Simulation summary

When NiV₂O₆ [Amm2] is calculated with LDA+U, the theoretical maximum bandgap in the neighbourhood of the Fermi energy is 1.855 eV and the theoretical electronic gap between occupied and empty levels is 1.855 eV. We ran DFT-LDA on a neutral vacant Sn site (Va_Sn) (site 1 of 2) in PbSn₂S₃ [P-1] (36-atom cell) and found that its theoretical maximum bandgap in the neighbourhood of the Fermi energy is 1.039 eV and its theoretical electronic gap between occupied and empty levels is 0.000 eV.